compound; symmetry; system; theory; remark; result
CaCo2SiGe; I4mm; Sn substituting for Si, 1 in 5; PBEsol; -; density of states within about 0.4 eV of the Fermi energy 0.558 states/eV per atom
ordered Sn0.375Si0.125Ge0.5; Cm; neutral vacancy on the Ge sublattice (site 8 of 8), periodic cell with 48 atoms; HISS; doubtful: a label or description may not fit the structure that was computed; density of states within about 0.4 eV of the Fermi energy 0.109 states/eV per atom
Ta4FeP; P4/mcc; Ni at the Fe position, 1 of 4 replaced; MS-PBEl; -; density of states within about 0.4 eV of the Fermi energy 0.751 states/eV per atom
CdSiPAs; I212121; Bi substituting for As, 25% Bi; HSEsol+SOC; -; "computed width of the largest electronic gap close to E_F 1.155 eV; computed energy gap between occupied and unoccupied states 1.155 eV"
CrRu3Al2; Cmmm; -; MACE-MPA-0 (machine-learned potential); -; "G_Hill 129.1 GPa; Hill-averaged Young's modulus 327.1 GPa; Voigt-Reuss-Hill Poisson ratio ν_VRH 0.267; v_L (polycrystal) 6.939 km/s; S-wave velocity of the polycrystalline material 3.915 km/s; Θ_D (elastic) 545.3 K"
CuIrGeS4; Imma; neutral Ir antisite on the Ge site, periodic cell with 28 atoms; HSE06; -; "computed width of the largest electronic gap close to E_F 1.479 eV; computed energy gap between occupied and unoccupied states 0.000 eV"
InSb5Te9; P1; neutral native Sb interstitial, 30-atom host supercell, chemical potentials taken from the elemental phases; LDA; doubtful: it includes the strain energy of another functional's geometry; E_form 1.52 eV
AuCoF6; P-1; sheet, 2 layers; r2SCAN+rVV10; -; maximum local spin moment 3.010 μ_B